crystal & symmetry & theory & remark & energy of mixing from CsBeCl3 and CsBeBr3 in the Cmc21 structure [meV/atom] \\
\hline
orthorhombic CsBeBr$_{2}$Cl & Cmc2$_{1}$ & HSE06 hybrid DFT & doubtful: it includes the strain energy of another functional's geometry & 0.429 \\